{"compound": "rutile SnO2", "space_group": "#136", "system": "interstitial Ni", "method": "r2SCAN meta-GGA", "remark": "may include the filling of a band", "binding energy of a single interstitial Ni atom [eV]": -3.11}
{"compound": "NbRh3Al2(103) slab", "space_group": "#123", "method": "the study of adsorption in HSE06 (starting from r2SCAN's structures)", "E_ads(H) from HSE06 [eV]": -1.13, "E_ads(S) from HSE06 [eV]": -3.088, "E_ads(H) − E_ads(S) (HSE06) [eV]": 1.96}
{"compound": "BaPd2Sb2", "space_group": "I4/mmm", "method": "r2SCAN+rVV10", "computed band gap Eg [eV]": 0.0}
{"compound": "Lu2FeC4", "space_group": "Ibam", "method": "r2SCAN+rVV10", "heat of formation [eV atom⁻¹]": -0.4}
{"compound": "CaHfIr", "space_group": "#129", "method": "r2SCAN meta-GGA", "heat of formation [eV atom⁻¹]": -0.7}
{"compound": "Sc5Sb4S", "space_group": "#166", "method": "r2SCAN+rVV10", "cell volume per atom [Å^3/atom]": 24}
{"compound": "Ag2PbSeS2", "space_group": "Cmc21", "method": "r2SCAN+rVV10", "magnetic moment [Bohr magnetons per atom]": 0.0}
{"compound": "MnIn15Sb8P8", "space_group": "#5", "method": "r2SCANh", "heat of formation [eV atom⁻¹]": -0.3}
{"compound": "Cu3Mg(OH)6Cl2", "space_group": "P-3m1", "method": "HSE06+D3", "ν of the strongest IR band at the HSE06 level [cm⁻¹]": 3681, "HSE06 IIR of the most intense line [km/mol per formula unit]": 4997, "volume-normalised total infrared band strength at the HSE06 level [km/mol per Å³]": 53.92, "relative contribution of the most intense peak to the total infrared intensity at the HSE06 level [%]": 49, "highest Γ-point phonon frequency without LO–TO splitting (HSE06) [cm⁻¹]": 3681}
{"compound": "Te4O9(0001) slab", "space_group": "#148", "method": "band alignment in G0W0 (on r2SCAN's bands)", "IP (G0W0) [eV]": 7.99, "depth of the G0W0 quasiparticle conduction band edge below the vacuum level [eV]": 3.78}
{"compound": "La10Sn4O3", "space_group": "I4/mmm", "method": "r2SCAN+rVV10", "elongation of the equilibrium crystal habit": 1, "ECS flatness": 1.251, "largest {hkl} Wulff area fraction [%]": 30, "average surface energy of the equilibrium crystal shape [J m-2]": 0.94, "nanoparticle formation energy (size 5 nm) [eV atom⁻¹]": -1.422, "degree of sphericity of the equilibrium crystal habit": 0.93}
{"compound": "Ra3GeO5(211) slab", "space_group": "#140", "method": "r2SCAN meta-GGA", "remark": "may be polar", "surface energy γ [J m-2]": 1.1}
{"compound": "Sr2PtGe", "space_group": "#11", "method": "r2SCAN+rVV10", "theoretical density [g/cc]": 6.56, "formation energy with respect to competing phases [meV/atom]": 25, "cohesive energy [eV atom⁻¹]": 4.32, "electronic density of states at the Fermi level N(EF) [per eV per atom]": 0.28}
{"compound": "Gd7ScV8F48", "space_group": "Fm-3m", "method": "r2SCAN+U", "remark": "the magnetic order is undecided", "magnetic moment [Bohr magnetons per atom]": 0.5}
{"compound": "double perovskite Cs2BiCuCl6", "space_group": "#225", "method": "r2SCAN+rVV10", "cell volume per atom [Å^3/atom]": 28}
{"compound": "Ti2Ta2C3", "space_group": "R-3m", "system": "(10-17) surface", "method": "r2SCAN meta-GGA", "remark": "on (10−17), with the saddle 0.63 eV below the gas", "H2O dissociation barrier starting from the gas-phase molecule at the r2SCAN level [eV]": 0.00}